First-principles data

At the derived from Boltzmann transport at a constant relaxation time (r²SCAN's bands fitted to HSE06's, with spin-orbit coupling), and from Boltzmann transport with scattering in proportion to the density of states (r²SCAN's bands fitted to HSE06's, with spin-orbit coupling) level, orthorhombic Sr$_{3}$Bi$_{2}$O (Pbam, orthorhombic) (temperature: 300, bands: hse06) shows a Seebeck coefficient without doping at 300 K on which both models agree of 0.0 μV/K.

At the r2SCAN level, hexagonal FeNi$_{3}$ (P6$_{3}$/mmc, hexagonal) shows a density of 8.89 g/cm³, an energy above competing phases of 21 meV/atom, a cohesive energy of 4.76 eV/atom and a states at Fermi level of 0.65 per eV per atom.

According to r²SCAN+rVV10, a (011)-oriented orthorhombic LiIn$_{3}$GaP$_{3}$TeS surface (Imm2, orthorhombic) has a surface energy of 0.73 J/m2.

According to HSE06, monoclinic K$_{4}$Hf$_{2}$(O$_{2}$)F$_{10}$ (C2/m, monoclinic) has a computed band gap of 6.21 eV.

According to r2SCAN, TlBiHfTiO6 (R3m) has a computed band gap of 2.49 eV.

According to r²SCAN+rVV10, Cd4Zn3Be13Te20 (P-4m2) has a bulk modulus of 55 GPa.

According to r2SCAN, hexagonal Au$_{7}$InGa$_{3}$Rh$_{3}$O$_{14}$ (P6$_{3}$, hexagonal) has a Debye mean of the sound speeds of 2.47 km/s, a highest sound speed in any direction of 6.27 km/s, a lowest sound speed in any direction of 1.61 km/s, an acoustic impedance of a polycrystal of 50.5 MRayl and a least lattice thermal conductivity at 300 K by Cahill's model of 0.86 W/(m K).

According to r2SCAN, trigonal Au$_{2}$GaAlO$_{4}$ (P$\bar{3}$m1, trigonal) has a volume of 11.6 Å³/atom.

According to r2SCAN, tetragonal Ni$_{3}$Sb (I4/mmm, tetragonal) has a formation energy of -0.11 eV/atom. As measured, Ni3Sb (δ, Pmmn) has a formation enthalpy of -75.3 kJ/mol.

At the HSE06 level, orthorhombic PrFeN$_{2}$ (Cmcm, orthorhombic) (remark: 4f levels left out) shows a computed least direct gap of 0.85 eV.

At the r2SCAN level, a (411)-oriented cubic Ba$_{4}$ScNb$_{3}$O$_{12}$ surface (Im$\bar{3}$m, cubic) shows a surface energy of 1.25 J/m2.

At the r²SCAN+U level, triclinic Li$_{2}$Mn$_{2}$OF$_{6}$ (P$\bar{1}$, triclinic) shows a shear modulus of 28 GPa and a Young's modulus of 72 GPa.